First-principles data

monoclinic RuCoSi₂ (space group P2₁, No. 4) by PBEsol → formation enthalpy -0.6 eV atom⁻¹
orthorhombic ordered WSi₁.₅Ge₀.₅ (space group Amm2, No. 38) by PBEsol → formation enthalpy -0.3 eV atom⁻¹
CuSnO2 (space group P4mm), sheet, 1 layer by rev-vdW-DF2 → formation enthalpy -0.9 eV atom⁻¹
rhombohedral WIr₃O₈ (space group R3̄, No. 148) by r²SCAN → formation enthalpy -1.2 eV atom⁻¹
trigonal In₉AlGa₂Te₃Se₉ (space group P31m, No. 157) by LDA (remark: doubtful: it includes the strain energy of another functional's geometry) → formation enthalpy -0.4 eV atom⁻¹
monoclinic ordered In₀.₃₇₅Ga₀.₆₂₅Se (space group Cm, No. 8), nanosheet, 1L nanosheet by PET-OMAD-S+D3(BJ) (machine-learned potential) → formation enthalpy -0.4 eV atom⁻¹
orthorhombic MgSn₂O₃ (space group Cmme, No. 67) by SevenNet-0 (machine-learned potential) (remark: doubtful: it includes the strain energy of another functional's geometry) → formation enthalpy -1.6 eV atom⁻¹
monoclinic SiAsPO₇ (space group P2₁, No. 4) by r²SCAN (remark: doubtful: it includes the strain energy of another functional's geometry) → formation enthalpy -2.0 eV atom⁻¹
Si2CGe (space group R3m) by r²SCAN (remark: doubtful: it includes the strain energy of another functional's geometry) → formation enthalpy 0.4 eV atom⁻¹
rhombohedral ordered Mg₀.₁₂₅Hg₀.₃₇₅Zn₀.₅S (space group R3m, No. 160) by PET-OMAD-S (machine-learned potential) → formation enthalpy -0.6 eV atom⁻¹
trigonal ordered Mg₀.₂₅Hg₀.₂₅Zn₀.₅S (space group P3m1, No. 156) by PET-OMat-S (machine-learned potential) → formation enthalpy -0.8 eV atom⁻¹
rhombohedral ordered Hf₀.₅Zr₀.₅ (space group R3̄m, No. 166) by PBEsol → formation enthalpy 0.1 eV atom⁻¹
trigonal Zr₆C₅N (space group P3̄1m, No. 162) by LDA (remark: doubtful: it includes the strain energy of another functional's geometry) → formation enthalpy -1.0 eV atom⁻¹
orthorhombic HfNbV₂O₈ (space group Pmmm, No. 47) by PBEsol → formation enthalpy -2.8 eV atom⁻¹
B2CTe (space group P3m1), sheet, 1 layer by PBE+rVV10L (remark: doubtful: it includes the strain energy of another functional's geometry) → formation enthalpy 0.8 eV atom⁻¹
InGaAsP (space group Pmn21) by optB88-vdW → formation enthalpy -0.3 eV atom⁻¹